{"compound": "orthorhombic LiNdP4N8", "space_group": "No. 62", "method": "r2SCAN", "C44 [GPa]": 98.9, "C55 [GPa]": 118, "C66 [GPa]": 80.2}
{"compound": "monoclinic In3BiTe", "space_group": "No. 11", "method": "r2SCAN+rVV10", "C46 [GPa]": 0.2}
{"compound": "C7H4N2O2Se", "space_group": "P21", "method": "r2SCAN+rVV10", "C11 [GPa]": 15.8, "C12 [GPa]": 11.1, "C13 [GPa]": 7.8, "C22 [GPa]": 26.8, "C23 [GPa]": 9.6, "C33 [GPa]": 33.3}
{"compound": "orthorhombic Li2PO2N", "space_group": "No. 36", "method": "r2SCAN", "C11 [GPa]": 179, "C12 [GPa]": 42.6, "C13 [GPa]": 40.5, "C22 [GPa]": 183, "C23 [GPa]": 50.9, "C33 [GPa]": 230}
{"compound": "monoclinic Sc3Mg3In2", "space_group": "No. 6", "method": "r2SCAN", "C46 [GPa]": 18.8}
{"compound": "CsNiCl3-type cesium cadmium tribromide", "method": "r2SCAN+rVV10", "C11 [GPa]": 33.8, "C12 [GPa]": 11.9, "C13 [GPa]": 7.8, "C33 [GPa]": 38.2, "C44 [GPa]": 1.3}
{"compound": "triclinic Na6P4O10·4H2O", "space_group": "No. 2", "method": "r2SCAN", "C24 [GPa]": 3.2, "C25 [GPa]": 1.0, "C26 [GPa]": 1.1, "C34 [GPa]": -7.8, "C35 [GPa]": -1.7, "C36 [GPa]": 3.8}
{"compound": "tetragonal Sr2ScPt4Ge3", "space_group": "No. 115", "method": "r2SCAN", "C11 [GPa]": 152, "C12 [GPa]": 60.2, "C13 [GPa]": 98.2, "C33 [GPa]": 159, "C44 [GPa]": 42.2, "C66 [GPa]": 17.9}
{"compound": "monoclinic Ti2SeS3", "space_group": "No. 6", "method": "r2SCAN+rVV10", "C11 [GPa]": 144, "C12 [GPa]": 31.8, "C13 [GPa]": 10.3, "C22 [GPa]": 138, "C23 [GPa]": 11.6, "C33 [GPa]": 40.2}
{"compound": "tetragonal CuAg6", "space_group": "No. 139", "method": "r2SCAN", "C11 [GPa]": 155, "C12 [GPa]": 73.3, "C13 [GPa]": 100, "C33 [GPa]": 125, "C44 [GPa]": 48.4, "C66 [GPa]": 21.5}
{"compound": "triclinic WSe6ICl6", "space_group": "No. 2", "method": "r2SCAN+U+rVV10", "C44 [GPa]": 6.8, "C55 [GPa]": 9.0, "C66 [GPa]": 8.5, "C14 [GPa]": -2.0, "C15 [GPa]": 0.9, "C16 [GPa]": -1.6}
{"compound": "orthorhombic CeRhAs", "space_group": "No. 62", "method": "r2SCAN", "C44 [GPa]": 28.3, "C55 [GPa]": 31.6, "C66 [GPa]": 38.1}